Calculated properties

When Mg-site Sb (site 1 of 2) in ordered Mg$_{0.5}$Zn$_{0.5}$O (#156) (site fraction 1/8) is calculated with PBE, the ΔE$_{sub}$ is 5.45 eV.

When Ga-site Pb in a sheet of GaS (site fraction 1/18) is calculated with PBE (remark: doubtful), the valence band maximum below the vacuum level is 4.46 eV.

We ran PBEsol+D3(BJ) on an ultrathin sheet of ordered SnS$_{1.5}$Se$_{0.5}$ (#6) (1 monolayer) (remark: doubtful: it includes the strain energy of another functional's geometry) and found that its cleavage energy is 0.62 J m⁻².

We ran r2SCAN on wurtzite CdSe(10$\bar{1}$0) (#186) (slab thickness = 15.2 Å) and found that its ⟨d$_{NN}$⟩ is 2.615 Å, its vertical distance between the film's topmost and bottommost nuclei is 12.99 Å and its shortest nearest-neighbor distance is 2.531 Å.

We ran PET-OMAD-S (machine-learned potential) on AsIn$_3$PSb (#44) and found that its formation energy is -0.13 eV atom⁻¹.

When ordered Hf$_{0.25}$Zr$_{0.25}$Ti$_{0.5}$O$_2$ (#2) is calculated with AM05, the ΔE$_{mix}$ vs. C2/m HfTi$_3$O$_8$ and C2/m HfZr$_3$O$_8$ is 8.133 meV per atom.

We ran PBE0@PBE on the (001) surface of KNaTe (Pnma) (4.7 Å film) and found that its theoretical band-gap energy is 3.20 eV.

When NiSiTa(110) (#216) (slab thickness = 4.0 Å) is calculated with WC, the DOS within ~0.2 eV of E$_F$ is 1.379 states/eV per atom.